DFT results

ωB97M-V/SMD//B3LYP-D4 with no outer waters gives aqueous [Mo(OH)3(H2O)3] (octahedral, quartet) a bond order between molybdenum and coordinated OH⁻ from Wiberg analysis of 0.60, a lowest Mo–OH2 Wiberg bond index of 0.24 and a largest Mo–water Wiberg bond order of 0.25.